At the DFT-PBEsol level, Mn substituting for Ti in TiNb3S6 in P6322 (1 in 4) shows a DOS within ~0.4 eV of EF of 0.321 states/eV per atom, a spin polarisation near the Fermi level of 63.95 %, a total spin magnetic moment of the cell of 7.071 μB and a largest on-site spin moment of 3.805 μB. According to vdW-DF-cx, substitutional copper on the gold site (next to 11 Au and 1 Ir) in IrAu8 in I4/mmm (12.5% Cu-doped) has a DOS within ~0.4 eV of EF of 0.546 states/eV per atom. According to r²SCAN+SOC, Li substituting for Ga (site 2 of 3) in Ca2Zn3Ga4Si in C222 (1 in 12) has a DOS within ~0.4 eV of EF of 0.267 states/eV per atom. According to DFT-PBEsol, substitutional gold on the iron site (next to 4 Fe and 4 Ga) in D03 Fe3Ga (on 1 of 24 sublattice sites) has a DOS within ~0.4 eV of EF of 0.895 states/eV per atom, a spin polarisation near the Fermi level of -23.70 %, a total spin magnetic moment of the cell of 45.38 μB and a largest on-site spin moment of 2.449 μB. At the MS-B86bl level, Ca5Sn2Sb in I4/mcm shows a DOS within ~0.4 eV of EF of 0.305 states/eV per atom. At the DFT-PBEsol level, a neutral tellurium vacancy in Pd5Te in Cmmm (periodic cell with 36 atoms) shows a DOS within ~0.4 eV of EF of 0.950 states/eV per atom. According to DFT-PBEsol, a neutral B interstitial in Ti3SiCN in P-3m1 (48-atom cell) has a DOS within ~0.4 eV of EF of 0.366 states/eV per atom. At the DFT-PBEsol level, a neutral In vacancy (site 1 of 2) in AgCuIn4 in Cccm (36-atom cell) (remark: doubtful) shows a DOS within ~0.4 eV of EF of 0.357 states/eV per atom. At the vdW-DF3-opt2 level, La7Pt2Te2 in Imm2 shows a DOS within ~0.4 eV of EF of 1.097 states/eV per atom. According to SOGGA, substitutional cadmium on the copper site (site 3 of 3) in Ni6Cu5Al in Immm (on 1 of 15 sublattice sites) has a DOS within ~0.4 eV of EF of 1.063 states/eV per atom. At the DFT-HSE06 level, substitutional manganese on the nickel site in Heusler LiNi2Ge in Fm-3m (on 1 of 16 sublattice sites) (remark: doubtful: the cells may be in different spin or electronic states, so their differences needn't come from the stated change) shows a DOS within ~0.4 eV of EF of 0.191 states/eV per atom and a total spin magnetic moment of the cell of 14.45 μB. At the r²SCAN+SOC level, YAu2Al3 in P6/mmm shows a DOS within ~0.4 eV of EF of 0.254 states/eV per atom. At the DFT-HSE06 level, substitutional tellurium on the phosphorus site in TiNi4P2 in P42/mnm (on 1 of 8 sublattice sites) shows a DOS within ~0.4 eV of EF of 0.513 states/eV per atom. At the DFT-PBEsol level, a neutral arsenic vacancy in Sc5As3 in P63/mcm (periodic cell with 32 atoms) shows a DOS within ~0.4 eV of EF of 0.858 states/eV per atom. At the optB88-vdW level, substitutional arsenic on the germanium site in Hf3Ru4Ge in Pmmm (on 1 of 4 sublattice sites) shows a DOS within ~0.4 eV of EF of 0.332 states/eV per atom. According to DFT (LDA), Hf4Mn2Ir4NiPtAl4 in I-42m has a DOS within ~0.4 eV of EF of 0.495 states/eV per atom. According to optB86b-vdW, substitutional indium on the zinc site in Ni4Cu3Zn in I4/mmm (on 1 of 4 sublattice sites) has a DOS within ~0.4 eV of EF of 1.126 states/eV per atom. According to r²SCAN+SOC, a neutral Zr interstitial in ZrWO4 in I41/amd (24-atom cell) (remark: doubtful: a label or description may not fit the structure that was computed) has a DOS within ~0.4 eV of EF of 0.419 states/eV per atom. At the SOGGA level, Sc5PdGa4 in P4/mmm shows a DOS within ~0.4 eV of EF of 0.570 states/eV per atom. At the DFT-r2SCAN level, substitutional lithium on the palladium site (next to 6 Co and 6 Pd) in Fe2Co3Pd3 in P3m1 (8.33% Li-doped) shows a DOS within ~0.4 eV of EF of 0.666 states/eV per atom, a spin polarisation near the Fermi level of -57.08 %, a total spin magnetic moment of the cell of 48.45 μB and a largest on-site spin moment of 3.041 μB. At the r²SCAN+D3(BJ) level, Sb2As2Te3 in Pm shows a DOS within ~0.4 eV of EF of 0.162 states/eV per atom. According to DFT-r2SCAN, substitutional copper on the nickel site (site 3 of 3) in Mn2Fe4Pt3Ni3 in P4mm (16.7% Cu-doped) has a DOS within ~0.4 eV of EF of 0.664 states/eV per atom, a spin polarisation near the Fermi level of -56.42 %, a total spin magnetic moment of the cell of 46.52 μB and a largest on-site spin moment of 3.947 μB. According to DFT-r2SCAN, V9Te8 in P1 (remark: doubtful: the cells may differ in a second way, such as a distortion that only some of them made, so their differences needn't come from the stated change) has a DOS within ~0.4 eV of EF of 0.646 states/eV per atom. According to DFT-HSE06, substitutional nickel on the aluminum site (site 3 of 3) in FeAl6 in Cmcm (on 1 of 24 sublattice sites) has a DOS within ~0.4 eV of EF of 0.224 states/eV per atom.